{"formula": "B-Ta₂O₅", "case": "W at an interstitial site", "xc": "HSE", "remark": "a lower state may be missing; an unsure finite-size correction; this method missed its lab check on levels", "300 K emission peak width (FWHM) for capture of a VBM hole by the +5 charge state [eV]": 0.72}
{"formula": "gas-phase dissociation GaCl(NMe2)⁺ → Ga(NMe2)⁺ + Cl", "xc": "ωB97M-V//ωB97X-D3(BJ)", "remark": "not checked against measurements", "fragmentation energy at 0 K [eV]": 2.58}
{"formula": "CH₃ adsorbate on the Si/Ti-terminated Ti₅Si₃(0001) facet", "xc": "optB88-vdW//rev-vdW-DF2", "remark": "the same calculation in rev-vdW-DF2 missed its lab check on binding energies; the program warned about an electronic state", "harmonic ΔG_ads at 200 °C, 10 Pa [eV]": -1.84, "harmonic ΔG_ads at 300 °C, 10 Pa [eV]": -1.59, "harmonic ΔG_ads at 400 °C, 10 Pa [eV]": -1.33}
{"formula": "nitrogen substituting for oxygen in amorphous indium gallium oxide with In:Ga = 1:1", "case": "at an O site originally bonded to Ga at 1.82 Å, In at 2.03 Å, Ga at 2.11 Å", "xc": "HSE06 (relaxed in HSE06)", "remark": "a learned potential made the glass; not checked against measurements, and a related check on crystals missed; one site in one model; includes a lasting rearrangement of the glass", "O vacancy filling energy relative to ½N₂ (q = 0 empty, q = -1 filled, E_F at the CBM, negative if exothermic) [eV]": 0.81}
{"formula": "HfAl", "sg": "Cmcm", "case": "exchange of a host Hf atom with a neighboring Hf vacancy, migration path of 3.25 Å, initial-to-final site vector (1, 0, 0) in crystal coordinates", "xc": "r²SCAN + a wind-force scattering model", "remark": "this method missed its lab check; its sign is often wrong in transition metals", "wind effective charge–resistivity product K for current along the hop direction (negative if the atom is pushed with the electrons) [μΩ-cm]": 69}
{"formula": "an isolated pair of neutral Y and Au atoms", "case": "lowest electronic state found, head-on collision, by centre-of-mass energy", "xc": "scalar-relativistic MP2", "remark": "not checked against measurements", "distance of closest approach at 1 eV [Å]": 1.932, "distance of closest approach at 3 eV [Å]": 1.855, "distance of closest approach at 10 eV [Å]": 1.685, "distance of closest approach at 30 eV [Å]": 1.465, "distance of closest approach at 100 eV [Å]": 1.199}
{"formula": "vacuum-separated HfO₂ (101) slab containing 16 cation planes and constructed from the non-centrosymmetric orthorhombic structure (space group Pca2_1)", "case": "polar axis along c, clean surfaces, labeled by the as-cut polarization", "xc": "r²SCAN+rVV10", "remark": "not checked against measurements", "energy of the parent bulk crystal relative to the bulk monoclinic (P21/c) phase [meV per cation]": 44.8}
{"formula": "Si", "case": "N at an interstitial site neighboring a substitutional S atom, total spin moment of 0 μB in the +1 charge state and 1 μB in the 0 charge state", "xc": "HSE", "remark": "depends on the cell's size; such energies were too low in their lab check", "vertical defect-to-conduction-band transition energy, initial charge 0 [eV]": 0.06, "photon energy of vertical emission on hole capture at charge 0, if radiative [eV]": 1.08, "vertical excitation energy from the VBM to the defect level, initial charge state +1 [eV]": 1.13}
{"formula": "gas-phase dissociative electron attachment e⁻ + Mo(NtBu)(NMe2)2 → Mo(NMe2)2⁻ + NtBu", "xc": "ωB97M-V//ωB97X-D3(BJ)", "remark": "not checked against measurements; the double hybrid and the other functionals disagree; a ground state's spin is unsure", "thermochemical threshold at 0 K [eV]": 4.01}
{"formula": "CoSi₂ (223) surface", "case": "fluorite-type, no reconstruction, stepped surface with (111) terraces ending in a full Si-Co-Si layer, edge termination ranked most stable by PBEsol at the midpoint of the chemical potential range, minimum coordination number 5 (on Si), 1 extra Si atom per period with respect to the crystal and its terraces", "xc": "RPBE on rescaled PBEsol geometries", "remark": "not checked against measurements", "work function Φ [eV]": 4.85}
{"formula": "vacuum-separated Hf₀.₅Zr₀.₅O₂ (011) slab containing 8 cation planes and constructed from the non-centrosymmetric orthorhombic structure (space group Pca2_1)", "case": "P ∥ c, alternating Hf/Zr planes, 1 HCl(ads)/37 Å² on each face", "xc": "r²SCAN on r²SCAN+rVV10 geometries", "remark": "not checked against measurements; it may have no barrier to the lower form; sensitive to the arrangement of H; only metastable", "vacuum level step across the film (positive-polarization side minus negative-polarization side) [eV]": -2.61}
{"formula": "regular Si-O bond near the interface of SiO2 on the polar faces of 4H-SiC", "case": "1.7 Å into the amorphous SiO2 from interface 1, the Si face, (0001), of 4H-SiC against SiO2, total charge 0, reaction: Si-O + H2 → Si-H + H-O", "xc": "RPBE", "remark": "one path at one site in one model; not checked against measurements", "initial-state energy on the reaction path, measured from the bare neutral site and isolated H₂ [eV]": 1.11, "E_TS relative to neutral site + H₂(g) [eV]": 3.81, "E_FS − E(site⁰) − E(H₂, gas) [eV]": 2.78}
{"formula": "an isolated pair of neutral Cl and I atoms", "case": "lowest electronic state found", "xc": "scalar-relativistic r²SCAN", "ε_HOMO(R = 2 Å) [eV]": -6.32, "ε_HOMO(R = 2.2 Å) [eV]": -6.72}
{"formula": "β-ZrF₄(100) surface", "case": "ligand transfer F* + GeCl4 → Cl* + GeFCl3, which hands Cl to a top Zr atom (originally bonded to 6 F), 1.54 nm² supercell", "xc": "r²SCAN+rVV10", "remark": "this method missed its lab check on barriers", "activation energy E_a, referenced to the adsorbed state [eV]": 0.68, "energy of the transition state relative to the isolated reactants [eV]": 0.08, "backward barrier from the adsorbed product state [eV]": 0.43, "overall activation energy with desorption included, taken as the largest climb from any state to a later one [eV]": 0.92}
{"formula": "α-cristobalite SiO₂(101) slab with single (Q3) silanols at a coverage of 4.9 nm⁻²", "case": "C atom (in C4H13N2OZr; bonded to 3 H and N; C-N 1.45 Å) of the adsorbed product of the step O-Zr(NMe2)3* + H2O → O-Zr(NMe2)2(OH)* + HNMe2 (earlier: Zr(NMe2)4 binds at O-H and loses NMe2 as HNMe2), surface coverage 0.61 nm⁻²", "xc": "r²SCAN+rVV10", "remark": "the product may have lower forms", "bond distance R(C–H) [Å]": 1.10, "Δz above the uppermost heavy atom of the adsorbate-free surface [Å]": 3.9}
{"formula": "vapor-phase elimination of atomic F from CF₃Cl to give CF₂Cl", "xc": "ωB97M-V//ωB97X-D3(BJ)", "remark": "not checked against measurements", "BDE at 0 K [eV]": 5.29}
{"formula": "an isolated pair of neutral K and Ge atoms", "case": "lowest electronic state found", "xc": "scalar-relativistic r²SCAN", "ε_HOMO(R = 0.2 Å) [eV]": -4.91, "ε_HOMO(R = 0.25 Å) [eV]": -4.37, "ε_HOMO(R = 0.3 Å) [eV]": -4.11, "ε_HOMO(R = 0.35 Å) [eV]": -5.10, "ε_HOMO(R = 0.4 Å) [eV]": -4.86, "ε_HOMO(R = 0.45 Å) [eV]": -3.36}
{"formula": "amorphous oxide with a metal composition of In:Ga:Zn = 1:4:1", "case": "O atom (bonded to 1 In and 1 Ga at 1.80 to 2.03 Å), quenched structure 2, no defects", "xc": "HSE06 on r²SCAN geometries", "remark": "such values missed their lab check; a learned potential made the glass", "¹⁷O QCC (C_Q) [MHz]": 5.40}
{"formula": "O-covered NiAl(110) at a coverage of 13.0 O atoms/nm², starting from the clean surface", "case": "removal of one surface atom as NiO(g), 0.92 nm² supercell", "xc": "RPBE//r²SCAN+rVV10", "remark": "not checked against measurements; a rebuilt layer, which a real surface needn't reach; an upper bound; r2SCAN+rVV10's magnetism here may be an artefact", "energy required for removal at the least strongly held site found, any ligands being taken from the surface [eV]": 5.87}
{"formula": "the reaction Al(CH3)3* → Al(CH3)2* + CH3* on Al-terminated θ-CuAl2(001) precovered with 6.8 CH3 per nm²", "case": "1.46 nm² cell", "xc": "harmonic transition-state theory on rev-vdW-DF2", "remark": "this method missed its lab check on clean surfaces' barriers; the surface itself rearranges; the layer rearranges into a higher form than its reference, and a lower one may exist", "log10 k_f(200 °C) in s⁻¹": -0.6, "log10 k_f(300 °C) in s⁻¹": 1.4, "log10 k_f(400 °C) in s⁻¹": 2.8, "log10 of the backward rate constant in site⁻¹ s⁻¹ at 300 °C and unit coverages": 8.4, "log10 of the unblocked reaction probability per gas-surface encounter at 300 °C (no blocking by the layer)": -11.7}
{"formula": "the aqueous equilibrium [Au(H2O)4]³⁺ + C2H7NO ⇌ [Au(C2H8NO)(OH)(H2O)2]³⁺ + H2O", "case": "ligand, in any protonation state: ethanolamine", "xc": "ωB97M-V/SMD//B3LYP-D4 with no outer waters", "remark": "this method missed its lab check; the method's mean absolute error on like measurements is 8.1 log units; a structure keeps a stray imaginary mode", "base-10 logarithm of the binding constant K at 25 °C": 27.7, "ΔG°_rxn(25 °C) [kJ/mol]": -157.9}
{"formula": "isolated Cu adatom on Cu(100) biaxially compressed by 3%", "xc": "GGA-PBEsol", "remark": "the same calculation in r2SCAN+rVV10 missed its lab check on metal adatoms", "adsorption energy relative to the free atom (negative = bound) [eV]": -3.337}
{"formula": "aqueous cleavage of the Si-N bond of Si(OPO(OH)2)(OH)2-NHSiH3 (a cluster model of nitride in phosphoric acid) by OH⁻", "case": "associative pathway, 3 additional explicit waters, etchant concentration 1 mol/L", "xc": "LC-ωPBE-D3(BJ)/SMD//B3LYP-D4", "remark": "this method missed its lab check; ωB97M-V's Si-N barriers are far below those from measured etch rates", "ΔG‡(25 °C, largest rise from reactants or any earlier minimum) [kJ/mol]": 54.2, "log10 of the Eyring rate constant per bond (s⁻¹) at 25 °C and 1 M etchant": 3.3}
{"formula": "amorphous InGaZnO4", "case": "O atom (neighbours Ga at 1.92 Å (which has 5 O), Zn at 1.92 Å (3 O), Zn at 1.97 Å (4 O); 3.32 Å from the defect) at an O vacancy (charge 0; the missing O was bonded to 1 In, 1 Ga and 2 Zn; nearest metals Ga at 1.8 Å, In at 2.3 Å, Zn at 2.5 Å, Zn at 2.5 Å and Zn at 3.2 Å)", "xc": "r²SCAN with half a core hole", "remark": "such values missed their lab check; a learned potential made the glass", "O K-edge XANES onset shift (same atom, with defect minus without) [eV]": -0.14, "shift in the center of gravity of the O K-edge absorption relative to the same atom without the defect [eV]": -0.22}
{"formula": "gas-phase reaction V(NtBu)(NEt2)3 → V(NtBu)(NEt2)2 + NEt2", "xc": "PBE0-D3(BJ)", "remark": "not checked against measurements", "bond dissociation energy at 298 K (as an enthalpy) [kJ/mol]": 265.6, "ΔS_rxn at 298 K and 1 bar [J/(mol K)]": 230}
{"formula": "the second transition state in the aqueous oxidation of the Si-H bond of SiH(SiH3)2-H (a cluster model of silicon) by ClO⁻", "case": "3 further explicit waters, etchant at 1 mol/L, multistep oxidation; at this point: H-O forms, Si-H breaks and O-Cl breaks", "xc": "B3LYP-D4/C-PCM", "Si(central)–H(leaving) bond length [Å]": 1.570, "imaginary-mode frequency ν_i (magnitude) [cm-1]": 462}
{"formula": "MoOBr₂/Mo(110) adsorption system", "xc": "RPBE//rev-vdW-DF2", "remark": "the same calculation in rev-vdW-DF2 missed its lab check on binding energies; some starts fell apart, so it may be short-lived", "harmonic ΔG_ads at 200 °C, 10 Pa [eV]": -1.86, "harmonic ΔG_ads at 300 °C, 10 Pa [eV]": -1.57, "harmonic ΔG_ads at 400 °C, 10 Pa [eV]": -1.28}
{"formula": "single Ir atom adsorbed at an A-type, square-microfaceted step of Co(0001)", "xc": "transition-state theory on r²SCAN+rVV10 with RPBE's prefactor", "remark": "this method missed its lab check on barriers", "single-path hop rate of a step-attached adatom along the step foot at 25 °C [s⁻¹]": 370000, "single-path hop rate of a step-attached adatom along the step foot at 100 °C [s⁻¹]": 8.8e+06, "single-path hop rate of a step-attached adatom along the step foot at 250 °C [s⁻¹]": 3.3e+08, "single-path hop rate of a step-attached adatom along the step foot at 400 °C [s⁻¹]": 2.4e+09}
{"formula": "TaSi₂(10-12) slab with one In atom substituted at the Ta site 1.2 Å below its Si-terminated surface", "case": "In shifts off the site during geometry optimization", "xc": "RPBE on rescaled rev-vdW-DF2 geometries", "remark": "the same calculation in rev-vdW-DF2 missed its lab check on pure metals", "substitution energy of In for Ta (In referenced to gas-phase InH₃ minus 3/2 H₂, Ta to solid Ta) [eV]": -0.25, "E_seg (vs. equivalent site 4.2 Å deep, negative when this site is preferred) [eV]": -3.00}
{"formula": "gas-phase reaction Si(CH3)3(N(CH3)2) + C6H5OH → Si(CH3)3(OC6H5) + HN(CH3)2", "case": "second reactant: a molecular model of a phenolic hydroxyl; surface modeled: an oxidised carbon mask, or a resist", "xc": "ωB97X-D3(BJ)", "reacting Si-N bond length in reactant 1 [Å]": 1.74, "Si–N Mayer bond order in the first reactant (reacting bond)": 1.07, "Hirshfeld charge of Si in the first reactant [e]": 0.41, "d(H–O) of the reacting bond in the second reactant [Å]": 0.96, "BO_Mayer(H–O) of the reacting bond in reactant 2": 0.96}
{"formula": "*SiH₂N(CH₃)₂ → *SiHN(CH₃)₂ + *H on t-MoSi₂(112) (tetragonal phase, Si-terminated)", "xc": "optB88-vdW//rev-vdW-DF2", "remark": "not checked against measurements; the surface itself rearranges", "reaction energy E_rxn, non-interacting separate adsorbates [eV]": -0.02}
{"formula": "N₂ as a molecular interstitial in an amorphous oxide with cation composition In:Zn = 1:1", "case": "site next to a void, relaxing at q = 0 to an N₂ molecule with one N–Zn bond of 2.22 Å and no metal bond on the other N, Fermi level at the CBM, referenced to gas-phase N₂", "xc": "HSE06 (relaxed in HSE06)", "remark": "a learned potential made the glass; not checked against measurements; without dispersion; one site in one model", "energy of formation for charge state 0 [eV]": 1.75}